monoclinic Ga2Al6P6BiSb (Cm), at a pressure of 0.5 GPa by rSCAN → calculated VBM–CBM gap 0.00 eV
triclinic iodine trichloride (P-1) by r2SCAN+D3(BJ) → calculated VBM–CBM gap 1.82 eV
orthorhombic ordered In0.5Ga0.5P0.5As0.5 (Pmm2) by mBEEF → calculated VBM–CBM gap 0.74 eV
tetragonal Y2OsPt3Si4 (P-4m2), (001) in-plane biaxial strain of -1.2% by HSE → calculated VBM–CBM gap 0.00 eV
Au5Al (P4/mmm) by HISS → calculated VBM–CBM gap 0.00 eV
orthorhombic Zr2NbB4 (Immm), same cell size and shape as Ti2NbB4 by LDA → calculated VBM–CBM gap 0.00 eV
monoclinic C2H3AgClN (P21/m), at a pressure of 0.5 GPa by HSE06+D3 → calculated VBM–CBM gap 4.52 eV
orthorhombic Mg3Sb2O8 (Cmce) by MS-PBEl → calculated VBM–CBM gap 2.10 eV
rhombohedral CrV2MoO6 (R3), (0001) in-plane biaxial strain of -2.4% by MS0 (remark: doubtful) → calculated VBM–CBM gap 0.00 eV
tetragonal AgCuIn2Te4 (I-4) by TASK → calculated VBM–CBM gap 0.83 eV
GaB2As2Sb (Imm2), +1% biaxial strain in the (100) plane, other dimensions held by r²SCAN → calculated VBM–CBM gap 0.00 eV
monoclinic HfNi3Si4 (Pm), (010) in-plane biaxial strain of -3% by r²SCAN → calculated VBM–CBM gap 0.00 eV